{"formula": "ScPtPdIn", "sg": "F-43m", "case": "(110) slab, 9.2 Å film", "xc": "TM", "work function φ [eV]": 4.11}
{"formula": "CaCuO2", "sg": "Cmmm", "case": "(110) slab, 8.1 Å film", "xc": "DFT (r2SCAN)", "work function φ [eV]": 5.93}
{"formula": "LuIrSn", "sg": "P-62m", "case": "(10-10) slab, 6.4 Å film", "xc": "DFT (PBEsol)", "work function φ [eV]": 3.74}
{"formula": "ordered YTe0.5S0.5", "sg": "P63/mmc", "case": "(11-20) slab, 6.0 Å film", "xc": "DFT (r2SCAN)", "work function φ [eV]": 2.82}
{"formula": "LaRh2P2", "sg": "P4/nmm", "case": "(100) slab, 8.3 Å film", "xc": "DFT (PBEsol)", "work function φ [eV]": 3.97}
{"formula": "Ta2AuAl", "sg": "P4/mmm", "case": "(110) surface, 6.0 Å film", "xc": "r²SCAN+rVV10", "work function φ [eV]": 4.13}
{"formula": "ordered PtS0.75Se1.25", "case": "selenium-site nitrogen (site 4 of 5) in a sheet, 10% N", "xc": "GAM", "remark": "doubtful", "work function φ [eV]": 5.12}
{"formula": "Y2AuSi2", "case": "(100)-oriented film, about 10 Å thick (on the ordered crystal's own axes), with La for the outermost Y", "xc": "BLYP", "work function φ [eV]": 1.80}
{"formula": "ordered Ta0.5Nb0.5C", "sg": "I41/amd", "case": "(001) slab, 11.1 Å film", "xc": "OFR2", "work function φ [eV]": 3.61}
{"formula": "VRh", "sg": "Cmmm", "case": "(100) slab, 11.5 Å film", "xc": "vdW-DF", "work function φ [eV]": 4.19}
{"formula": "strontium mononitride", "sg": "C2/m", "case": "(110) slab, 9.0 Å film", "xc": "r²SCAN+rVV10", "work function φ [eV]": 2.31}
{"formula": "Cr2Te2BrI", "case": "isolated sheet", "xc": "DFT-LDA", "remark": "doubtful", "work function φ [eV]": 5.72}